HfTiMoNi in F-43m, neutral vacancy on the molybdenum sublattice (VMo), 32-atom supercell, referenced to the pure elements by DFT (PBEsol) → defect formation energy 0.8 eV
Nb5Cr in Cmmm, neutral vacancy on the chromium sublattice (VCr), supercell of 24 atoms, under chromium-rich conditions by DFT (r2SCAN) → defect formation energy 1.8 eV
ScAuAl in P-62c, neutral antisite aluminum on the scandium sublattice (AlSc), 36-atom supercell, referenced to the pure elements by rVV10 (remark: doubtful: it includes the strain energy of another functional's geometry) → defect formation energy 1.2 eV
La2TiIr3Si4 in P-4m2, neutral vacancy on the iridium sublattice (VIr) (5-fold site), 30-atom supercell, referenced to the pure elements by SevenNet-l3i5 (machine-learned potential) → defect formation energy 1.9 eV